Simulation summary

InTe (111) (Fm-3m) deposited on K (110) (Im-3m) by r²SCAN+rVV10 -> work of separation 1.03 J/m², shortest distance across 3.22 Å, contact potential 2.55 eV
Au (110) (Fm-3m) deposited on CaB2O4 (001) (Pbcn) by r²SCAN+rVV10 (remark: this method failed a lab check: work of separation) -> work of separation 0.539 J/m²
ScNi2 (100) (Fd-3m) deposited on Cu (100) (Fm-3m), coincidence cell 2 by r²SCAN+rVV10 -> work of separation 3.73 J/m², shortest distance across 2.42 Å, contact potential -0.278 eV
Im-3m Mo(110) on R-3m RbNdO2(10-14), fit 2 by r²SCAN+rVV10 (remark: this method failed a lab check: work of separation) -> work of separation 1.21 J/m²
NbAs2 (001) (C2/m) deposited on SnS (100) (Pnma) by r²SCAN+rVV10 (remark: this method failed a lab check: work of separation) -> work of separation 1.53 J/m²
Fe(110) on ZrC(001) (rock salt structure) by r²SCAN+rVV10 -> work of separation 3.04 J/m², work of adhesion (at most twice the metal's surface energy) 3.04 J/m², contact angle 86.0 degrees, spacing 1.61 Å
Mo3B2 (100) (P4/mbm) deposited on ThS2 (100) (Pnma) by r²SCAN+rVV10 (remark: this method failed a lab check: work of separation) -> work of separation 2.18 J/m²
LuMg (100) (Pm-3m) deposited on TaB (111) (Cmcm) by r²SCAN+rVV10 -> work of separation 3.55 J/m², shortest distance across 2.33 Å, contact potential -1.17 eV
Se (10-10) (P3_121) deposited on MoS2 (0001) (R3m) by r²SCAN+rVV10 -> work of separation 0.269 J/m², shortest distance across 3.21 Å, interface dipole -0.144 eV
Yb (110) (Fm-3m) deposited on BP (110) (F-43m), coincidence cell 3 by r²SCAN+rVV10 (remark: this method failed a lab check: work of separation) -> work of separation 2.44 J/m²
Cs2GeF6 (111) (Fm-3m) deposited on CaMg2Sb2 (0001) (P-3m1) by r²SCAN+rVV10 -> work of separation 0.227 J/m², shortest distance across 2.14 Å, interface dipole -1.66 eV
Mg2Si (111) (Fm-3m) deposited on ZrGeTe4 (010) (Cmc2_1) by r²SCAN+rVV10 -> work of separation 0.450 J/m², shortest distance across 2.64 Å, interface dipole -1.03 eV
La2O3 (01-11) (P-3m1) deposited on HfZrO4 (001) (P-1) [baddeleyite (001)] by r²SCAN+rVV10 -> work of separation 2.05 J/m², shortest distance across 2.01 Å, interface dipole -1.54 eV
Ia-3 Lu2O3(110) on F-43m InP(110) by r²SCAN+rVV10 -> work of separation 0.747 J/m², shortest distance across 2.19 Å, interface dipole -1.49 eV
In (101) (I4/mmm) deposited on OsP2 (010) (Pnnm) by r²SCAN+rVV10 (remark: this method failed a lab check: work of separation) -> work of separation 1.46 J/m²
P4/nmm WO3(001) on Cm AlGa3N4(010) [wurtzite (11-20)] by r²SCAN+rVV10 -> work of separation 0.793 J/m², shortest distance across 1.85 Å, interface dipole 0.232 eV
Pd (111) (Fm-3m) deposited on PdHg (110) (P4/mmm), coincidence cell 4 by r²SCAN+rVV10 -> work of separation 2.80 J/m², shortest distance across 2.62 Å, contact potential 0.836 eV
PtTe (0001) (R-3m) deposited on Ga2O3 (0001) (R-3c) by r²SCAN+rVV10 (remark: this method failed a lab check: work of separation) -> work of separation 0.509 J/m²
NbRh3 (100) (Pm-3m) deposited on NiAl (110) (Pm-3m) by r²SCAN+rVV10 -> work of separation 4.25 J/m², shortest distance across 2.43 Å, contact potential -0.213 eV
Pt (111) (Fm-3m) deposited on Bi2GeTe4 (0001) (R-3m) by r²SCAN+rVV10 (remark: this method failed a lab check: work of separation) -> work of separation 1.58 J/m²
P63mc InN(10-10) on R-3m Sr2NI(0001) by r²SCAN+rVV10 -> work of separation 0.322 J/m², shortest distance across 3.17 Å, interface dipole 0.761 eV
R-3m RbNdO2(10-14) on F-43m GaP(110) by r²SCAN+rVV10 -> work of separation 0.651 J/m², shortest distance across 1.85 Å, interface dipole -2.27 eV
Xe (100) (Fm-3m) deposited on CuPN2 (101) (I-42d) by r²SCAN+rVV10 -> work of separation 0.350 J/m², shortest distance across 2.65 Å, interface dipole -0.967 eV
In (101) (I4/mmm) deposited on MoN (11-20) (P6_3mc), coincidence cell 2 by r²SCAN+rVV10 -> work of separation 2.03 J/m², shortest distance across 2.27 Å, contact potential -0.134 eV
MnPd (001) (P4/mmm) deposited on Au (110) (Fm-3m), coincidence cell 2 by r²SCAN+rVV10 -> work of separation 3.32 J/m², shortest distance across 2.65 Å, contact potential -0.657 eV
Nb2B3 (010) (Cmcm) deposited on SrPd2 (110) (Fd-3m) by r²SCAN+rVV10 -> work of separation 3.10 J/m², shortest distance across 2.54 Å, contact potential 0.577 eV
BaMg2P2 (0001) (P-3m1) deposited on Sr3P4 (010) (Fdd2) by r²SCAN+rVV10 -> work of separation 0.758 J/m², shortest distance across 2.52 Å, interface dipole 0.618 eV
Pb2ZrTiO6 (110) (I4mm) [perovskite (100)] deposited on Ge (110) (Fd-3m), coincidence cell 3 by r²SCAN+rVV10 -> work of separation 0.963 J/m², shortest distance across 1.83 Å, interface dipole -1.95 eV
I41/a SrMoO4(001) on R-3m LiCoO2(10-14) by r²SCAN+rVV10 -> work of separation 0.890 J/m², shortest distance across 1.95 Å, interface dipole -0.153 eV
NbAu2 (11-20) (P6/mmm) deposited on MoN (10-10) (P6_3mc) by r²SCAN+rVV10 -> work of separation 3.45 J/m², shortest distance across 2.00 Å, contact potential 0.760 eV
KHgF3 (110) (Pm-3m) deposited on SnTe (110) (Fm-3m) by r²SCAN+rVV10 -> work of separation 0.988 J/m², shortest distance across 2.06 Å, interface dipole 0.543 eV
Pd (001)/MgO (110) interface by r²SCAN+rVV10 (remark: this method failed a lab check: a work of adhesion's change between two substrates) -> work of separation 1.89 J/m², work of adhesion (at most twice the metal's surface energy) 1.89 J/m², contact angle 95.6 degrees [experimental value: Pd on MgO: work of adhesion 1.11 J/m² ((100) face, solid metal particles, ultrahigh vacuum, HRTEM particle shape)]